With r2SCAN meta-GGA, we obtain for K6MgO4 (P63mc) a ΔH_f of -1.51 eV/atom. Calculations on the Hᵢ defect in cubic Ga₃Dy (Pm3̄m, #221) with BEEF-vdW (remark: 4f moments left out) yield an E_bind (single H interstitial) of -0.76 eV, a V(host + one H atom) − V(host) of 5.1 Å³ and a M_tot(host cell + one H atom) − M_tot(host cell) of 0.00 μ_B. Calculations on Al-doped Si (1×10¹⁶ cm⁻³) under a strain of +0.35% with VASP (PBEsol) yield an E_B of 40.7 meV, a root mean square (RMS) radius of 2.65 nm and a carrier freezeout temperature (T_fo) of 105 K. With vdW-DF-cx, we obtain for trigonal CaGeCl₆ (P312, #149) a D_calc of 2.40 g/cc and an E_compound − E_competing phases of 111 meV atom⁻¹. With r2SCAN+rVV10, we obtain for Ba2GeS4 (P21/m) a net magnetic moment μ of 0.00 μB per atom. Calculations on orthorhombic Al₆Sm₂H (Amm2, #38) with r2SCAN meta-GGA yield a ΔH_f of -0.42 eV/atom. Calculations on K2Li3InS4 (P4222) with DFT (PBEsol) yield a ΔH_f of -1.19 eV/atom. Calculations on AlN: AlN with 3 H added, in charge state +1, structure df8b93 with our DFT code (PBEsol) yield a relative energy (starting structure = 0) of 0.45 eV. With r2SCAN meta-GGA, we obtain for the (112) surface of HfMoGe (Pnma) a surface energy σ of 2.15 J/m^2. Calculations on orthorhombic IrOs₃B₄ (Pmm2, #25) with r2SCAN meta-GGA yield a D_calc of 16.09 g/cc, a cohesive energy per atom of 7.27 eV/atom and a N(E_F) of 0.256 per eV per atom. With r2SCAN meta-GGA, we obtain for a (202̄1)-oriented surface of hexagonal TiHgN₂ (P6₃/mmc, #194) a surface energy σ of 0.95 J/m^2. Calculations on a (101̄0)-oriented surface of hexagonal TlRh₆Sb₄ (P6̄m2, #187) with learned potential, on a structure that it relaxed and DFT didn't yield a N adsorption energy from a machine-learned potential (structure relaxed with the same potential) of 1.25 eV, an O adsorption energy from a machine-learned potential (structure relaxed with the same potential) of 1.33 eV and a nitrogen adsorption energy minus oxygen adsorption energy with structures relaxed and evaluated by a machine-learning potential of -0.08 eV. With rev-vdW-DF2, we obtain for orthorhombic Tl₃NaOBr₂ (Imm2, #44) a D_calc of 6.29 g/cc and an E_compound − E_competing phases of 110 meV atom⁻¹. With r2SCAN (on a learned potential's structures, which DFT didn't relax again where its forces were small, with any size correction from that potential's own relaxations), we obtain for CaIn2O4 (Fd-3m) (ion: Ca, by: vacancy, directions: 1) a Ca vacancy migration barrier of 0.52 eV. Calculations on tetragonal MgK₂Cl₄ (I4/mmm, #139) with DD-RSH-CAM yield a calculated E_g of 8.67 eV. Calculations on Si: silicon with 2 Pd and 1 H added, in charge state −1, structure 30e00f with our DFT code (PBEsol) yield a relative energy (starting structure = 0) of 0.19 eV.